Crystal, Symmetry, System, Method, Calculated band gap [eV]
Co1 Mo4 Ni1, "R-3m, No. 166", -, DFT (LDA), 0.00
Ge1 O4 Sn1, "P63mc, No. 186", in the unit cell of GeTiO4, HSEsol, 5.02
Hg8WSSe6, P3m1, -, rVV10, 0.00
Al3 As1 Sb2, "P3m1, No. 156", -, HSE06@PBE, 1.06
As4 Bi2 Se6 Te3, -, nanosheet, PBE0@PBE, 1.73
HfTa2S5Se, P3m1, -, hybrid DFT (HSE06), 0.00
Ge4 Si3 Sn1, "R3m, No. 160", "(0001) biaxial strain, ε = -2.25%", DFT (LDA), 0.00
Cd1 Cl1 S2 Sc1, "P2/m, No. 10", -, DFT (PBEsol), 1.03
Hf2 N2 O1, "Cmc21, No. 36", -, HSE06@PBE, 4.47
S3 Se2 Zn5, "R3m, No. 160", uniaxially strained by +2% along [1-100], DFT (PBE), 1.26
diopside (CaMgSi2O6), "C2/c, No. 15", -, PBE+D3(BJ), 4.96
Si6 Ta1 W1 Zr1, "P2, No. 3", uniaxially strained by +1.5% along [010], DFT (PBEsol), 0.00